Simulation summary

At the HSE06 on r2SCAN geometries level, diffusion of interstitial molybdenum in tetragonal Ti2N (space group No. 136) (remark: not checked against measurements; a lower, disordered structure isn't counted; a hybrid on so coarse a k-mesh is unreliable in a metal) shows an activation energy for migration in the [001] direction of 0.51 eV.
According to DFT (r2SCAN), an oxygen vacancy in an O-rich W(110)/m-HfO2(010)/W(110) stack (5.6 additional O per nm²) (N = 9.4×10¹³ cm⁻², m-HfO2 site coordinated to 3 Hf, 3.9 Å from the electrode's outermost plane at interface 1) (remark: one site in one model; includes a wider rearrangement of the stack; not checked against measurements) has a defect formation energy for electrons exchanged with the electrode Fermi level, with respect to O2 molecules of 5.84 eV, an energy change on transferring O from this site to an interstitial site within the gate metal (negative if favorable) of 6.00 eV and a reaction energy for moving this site's oxygen atom to the nearer interface (negative = exothermic) of 1.78 eV.
At the HSE06 on r2SCAN geometries level, an O atom (bonded to 1 In, 1 Ga and 1 Zn; 3.58 Å from the defect) at interstitial H (charge +1; as a hydroxyl; nearest metals In at 2.6 Å, In at 2.6 Å, Ga at 2.8 Å, Zn at 3.4 Å and In at 3.5 Å) in low-density a-InGaZnO4 (ρ = 4.75 g/cm³) (remark: such values missed their lab check; a learned potential made the glass) shows a C_Q (e²qQ/h) of ¹⁷O of 5.97 MHz.
According to CCSD(T)//PBE0-D3(BJ), the gas-phase reaction P(OMe)3 + H2O → P(OH)(OMe)2 + MeOH (remark: not checked against measurements) has a heat of reaction at 298 K (ΔH, negative if exothermic) of 9.3 kJ/mol.
According to r2SCAN ΔSCF on HSE06 geometries, a Si atom (bonded to 1 H at 1.48 Å and 3 N at 1.75 to 1.81 Å; 1.0 Å into the amorphous Si3N4 from the interface at the N face (000-1) of Al0.25Ga0.75N) in a stack of Si3N4/Al0.25Ga0.75N (polar faces) (remark: atoms' shifts narrowly missed their lab check; one small model of the interface; the frozen core made Si's shifts 12% too large in test molecules) has a Si 2p XPS peak shift towards higher binding energy from the average position inside the amorphous Si3N4 of -0.15 eV.
According to harmonic transition-state theory on rev-vdW-DF2, the reaction CN* → C* + N* on Si-terminated PtSi(011) (axes b < a < c) (remark: this method missed its lab check on barriers; the surface itself rearranges; a much lower path may exist) has a log10 of the forward rate coefficient in s⁻¹ at 200 °C of -27.6, a log10 of the forward rate coefficient in s⁻¹ at 300 °C of -20.8, a log10 of the forward rate coefficient in s⁻¹ at 400 °C of -16.0 and a log₁₀(k_−1/s⁻¹), reverse step, per site with θ = 1 for each reacting adsorbate, T = 300 °C of 3.4.
At the ωB97M-V//PBE0-D3(BJ) level, the gas-phase reaction TeH → Te + H (remark: spin-orbit coupling is treated only roughly) shows a bond strength as the dissociation enthalpy at T = 298 K of 272.9 kJ/mol, a free energy change ΔG for the reaction at 298 K, 1 bar of 248 kJ/mol, a free energy change ΔG for the reaction at 500 K, 1 bar of 230 kJ/mol and a free energy change ΔG for the reaction at 700 K, 1 bar of 211 kJ/mol.
At the HSE06 ΔSCF on r2SCAN geometries level, an O atom (neighbours Ga at 1.82 Å (which has 4 O), Ga at 1.84 Å (4 O), In at 2.27 Å (6 O)) in amorphous multicomponent oxide with In, Ga and Zn cations in a mole ratio of 3:1:2 (pristine structure from quench run 4) (remark: not checked against measurements; a learned potential made the glass) shows an EB(O 1s) − ⟨EB(O 1s, defect-free film)⟩ of 0.56 eV.
At the ωB97M-V//r2SCAN+rVV10 level, SiMe3(OH) adsorbed on a free monolayer of MoS2 (coverage 0.72 × 10¹⁴ cm⁻², molecular state) (remark: not checked against measurements) shows an adsorption energy E_ads (negative = exothermic) of -0.44 eV.
At the r2SCAN+rVV10//rev-vdW-DF2 level, Ni(iPr-dad)2 adsorbed on Si-terminated NiSi2(111) (iPr-dad: 1,4-diisopropyl-1,4-diazabutadiene) (remark: the same calculation in rev-vdW-DF2 missed its lab check on binding energies) shows a harmonic ΔG_ads at 200 °C, 10 Pa of 0.10 eV, a harmonic ΔG_ads at 300 °C, 10 Pa of 0.40 eV and a harmonic ΔG_ads at 400 °C, 10 Pa of 0.70 eV.
According to PBE0-D3(BJ), gaseous Ge(iBu)Cl3 has a distance from the central Ge to the ligand C atom of 1.935 Å, a distance from the central Ge to the ligand Cl atom of 2.138 Å, an IAO atomic charge at the Ge center of 1.02 e and a central-atom Ge charge from Bader charge analysis of 1.84 e.
According to r2SCAN+rVV10, SiH2(NMe2)2 adsorbed on bare Ir(111) (coverage 0.98 × 10¹⁴ cm⁻², molecular state) (remark: this method missed its lab check; at best metastable, as a reacted form is lower in r2SCAN+rVV10) has an adsorption energy E_ads (negative = exothermic) of -1.23 eV.
According to DD-r2SCAN, a boron-vacancy complex in c-Si (net magnetization 0 μB (q = +1), 1 μB (q = 0)) has a trap level Et − Ev (+/0) of 0.21 eV and a donor ionization energy (+/0) of 0.94 eV.
According to rev-vdW-DF2, the band of the antisymmetric Si-C stretch of CH3 bonded to Si (mixed with the rock of CH3 bonded to Si; 2 modes per cell) at the reacting site after the step O-H* + SiMe3Cl → O-SiMe3* + HCl on hydroxylated (0001) surface of α-Al2O3 at a bridging OH coverage of 15.3 nm⁻² (computational cell 1.4 nm² in area) (remark: the product may have lower forms) has a ⟨d⟩ of the stretching bonds of 1.892 Å.
At the DFT (PBEsol) level, an interstitial fluorine atom in zircon-type HfSiO4 (at the lowest point of the migration energy curve) (remark: a rival form or path lies close; not checked against measurements) shows a trace of the relaxation volume tensor for q = +1, EF at the VBM of 8.0 Å^3 and a relaxation volume in charge state +1 with the Fermi level at the conduction band minimum of 11.7 Å^3.
According to RPBE//rev-vdW-DF2, (CH3)3CNH2(a) → CH3C(CH2)(CH3)NH2(a) + H(a) on TiN(100)-N/Ti (remark: not checked against measurements) has a reaction energy relative to isolated adsorbed species, without coadsorbate interactions of 1.00 eV.
At the scalar-relativistic MP2 level, a free pair of neutral chlorine and krypton atoms (lowest-lying state found, measured from the free-atom dissociation limit) (remark: not checked against measurements) shows a potential energy of interaction with the atoms 1.5 Å apart of 18.68 eV, a potential energy of interaction with the atoms 1.6 Å apart of 13.10 eV, a potential energy of interaction with the atoms 1.8 Å apart of 6.425 eV, a potential energy of interaction with the atoms 2 Å apart of 3.053 eV, a potential energy of interaction with the atoms 2.2 Å apart of 1.405 eV and a potential energy of interaction with the atoms 2.4 Å apart of 0.634 eV.
At the r2SCAN+rVV10//rev-vdW-DF2 level, CH3CNC* → CH3C* + CN* on Ni-terminated δ-Ni2Si(100) (lattice parameters b < a < c) (remark: the same calculation in rev-vdW-DF2 missed its lab check) shows an activation energy (Ea) relative to the adsorbed reactant state of 0.72 eV.
At the PBE0-D3(BJ) on r2SCAN+rVV10 geometries level, one H2 molecule in amorphous Ga2O3 network (lowest-energy solute site in one amorphous cell, centred 2.66 Å from the nearest atom of the solute-free host, minimum solute–host separation r(H–O) = 2.35 Å) (remark: not checked against measurements; a learned potential made the glass; for the intact gas, which may also react with the glass) shows an incorporation energy relative to the isolated gas species (negative if bound) of -0.13 eV.
At the B2GP-PLYP-D3(BJ)//ωB97X-D3(BJ) level, the gas-phase dissociative electron attachment e⁻ + TeH(tBu) → Te(tBu) + H⁻ (remark: not checked against measurements) shows a reaction threshold energy from thermochemistry at 0 K of 2.13 eV.
According to DFT (r2SCAN), zinc blende GaN with Y on 41.7% of the cation sites (stress-free, one quasi-random Ga28Y20N48 cell) (remark: not checked against measurements) has an energy above the wurtzite phase of 81.7 meV per formula unit.
At the PBE0-D3(BJ) level, the gas-phase reaction MoCpH(CO)3 + NH3 → MoH(NH2)(CO)3 + CpH (remark: not checked against measurements; the saddle lies below the separated products; the barrier from the reactants' complex may be much higher) shows an enthalpy of activation at 298 K (one step, relative to separated reactants) of 187.6 kJ/mol and an activation entropy at 298 K and 1 bar for a single step, relative to separated reactants of -157 J/(mol K).
According to ωB97X-D3(BJ), gaseous CF3CH2OCF2CHF2⁺ (doublet, cation of: 1,1,2,2-tetrafluoroethyl 2,2,2-trifluoroethyl ether) has an O Hirshfeld spin population of 0.13 and a Hirshfeld ρs(CH group) of 0.34.
At the B2GP-PLYP-D3(BJ)//ωB97X-D3(BJ) level, the gas-phase dissociative ionization e⁻ + AlH2(OEt) → AlH(OEt)⁺ + H + 2 e⁻ (remark: not checked against measurements) shows a reaction threshold energy from thermochemistry at 0 K of 10.20 eV.